Calculated properties

mBEEF predicts that the (110) surface of MgNbCo2 in P4/mmm (8.6 Å film) has a total magnetic moment per atom of 0.4 μB per atom.

MS-B86bl predicts that rhombohedral FeCu2Al4(0001) in R-3m (t_film = 13.2 Å) has a total magnetic moment per atom of 0.1 μB per atom.

optB88-vdW predicts that monoclinic YScMn2CSi2(010) in Cm (t_film = 3.7 Å) has a total magnetic moment per atom of 0.9 μB per atom.

AM05 predicts that the (001) surface of Co5Ni2 in C2/m (16.2 Å film) has a total magnetic moment per atom of 1.4 μB per atom.

r²SCAN+rVV10 gives monoclinic CoCuAl in P21/m a total magnetic moment per atom of 0.6 μB per atom.

DFT (LDA) gives MnFe3Pt in Fmm2 (remark: doubtful: the cells may differ in a second way, such as a distortion that only some of them made, so their differences needn't come from the stated change) a total magnetic moment per atom of 2.1 μB per atom.

BEEF-vdW predicts that MnP-type iron arsenide(001) in Pnma (t_film = 5.9 Å) (remark: not the ground state) has a total magnetic moment per atom of 0.8 μB per atom.

DFT-HSE06 gives hexagonal Ni5Cu(11-20) in P-6m2 (t_film = 3.7 Å) (remark: doubtful: the cells may be in different spin or electronic states, so their differences needn't come from the stated change) a total magnetic moment per atom of 0.8 μB per atom.

DFT-PBEsol gives perovskite InCrO3(001) (t_film = 7.7 Å) (remark: not the ground state; doubtful: the k-mesh, or the interpolation on it, may be too coarse) a total magnetic moment per atom of 0.6 μB per atom.

DFT-HSE06 gives RuCoNiAl in I-4m2 a total magnetic moment per atom of 1.0 μB per atom.

DFT-r2SCAN predicts that tetragonal Fe4Zn3 in I4/mmm has a total magnetic moment per atom of 1.5 μB per atom.

DFT-r2SCAN predicts that a (110)-oriented film of ErZn (~7 Å thick, outermost Er replaced by Y) has a total magnetic moment per atom of 0.5 μB per atom.

DFT-r2SCAN gives the (101) surface of WFe5Al4 in P4/mmm (5.6 Å film) a total magnetic moment per atom of 0.8 μB per atom.

DFT-r2SCAN gives monoclinic NiVO4 in C2/c a total magnetic moment per atom of 0.2 μB per atom.

DFT-HSE06 predicts that trigonal Pt2PdNi3(11-20) in P3m1 (t_film = 6.7 Å) has a total magnetic moment per atom of 0.7 μB per atom.

DFT-r2SCAN gives orthorhombic In4FeRu3Ga4 in Imm2 a total magnetic moment per atom of 0.1 μB per atom.